DFT results

InP, vanadium substitutional on In, charge-neutral, N↑ − N↓ = 2 | GGA-PBEsol | distance from V to P (the 4 nearest P): 2.37 Å | stretching force constant between V and P (the 4 nearest P): 6.4 eV/Å²